First-principles data

bare W(110) versus amorphous Si3N4 with 4.3 NH2 and 4.3 NH per nm², initial uptake of tetrakis(dimethylamido)hafnium after the inhibitor butanal (100 Pa; a full layer wherever it stays), precursor at 10 Pa by transition-state theory on rev-vdW-DF2//r²SCAN+rVV10 (no better than guessing on published processes) (remark: this method missed its lab check on sticking probabilities; first steps on ideal surfaces, not a film's selectivity; one patch of a glass that a learned potential made; the slab has a lower form; this approach missed its lab check on selectivity; uptake on W(110) may be too high) → log10 of the W(110)/Si₃N₄ uptake rate ratio at 150 °C -16.2, log10 of the W(110)/Si₃N₄ uptake rate ratio at 250 °C -13.1, log10 of the W(110)/Si₃N₄ uptake rate ratio at 350 °C -11.0